Computed values

## Li$_{2}$PtH$_{6}$ (lithium platinum hydride) (space group #225), (111) surface, 3.8 Å thick film
GGA-PBEsol results
surface formation energy: 0.2 J m⁻²

## Ir8In (space group I4/mmm), Ni substituting for Ir (next to 2 In and 10 Ir), 1 in 24
r²SCAN results
unit cell dimension a: 8.255 Å
c: 3.885 Å
average distance from the dopant site to its 12 nearest neighbors: 2.747 Å
volumetric strain based on volume per atom: -0.690 %

## K2Au4AsPSe8 (space group P222)
HSE results
median energy of optical transitions: 5.301 eV

## InGa2AlP4 (space group P3m1), Pb substituting for In, 1 in 4
GAM results
substitution energy E$_{sub}$: 1.8 eV

## Rb2HOCl (space group P21/m)
HSE results
calculated lowest direct bandgap: 5.170 eV

## Co2PdSe4 (space group C2/m)
GGA-PBEsol results
polycrystalline P-wave velocity: 4.381 km/s
polycrystalline shear wave velocity: 2.138 km/s
Debye temperature from elastic constants: 278.3 K

## La$_{4}$Ru$_{4}$SnGeSi$_{2}$ (space group #107)
GGA-PBEsol results
ΔE$_{f}$: -0.7 eV per atom

## Sc$_{2}$GaAl$_{2}$N$_{5}$ (scandium gallium aluminum nitride) (space group #44)
r2SCAN+D3(BJ) results
calculated max. energy gap near E$_{F}$: 2.861 eV
calculated E$_{gap}$ (HOMO-LUMO): 2.861 eV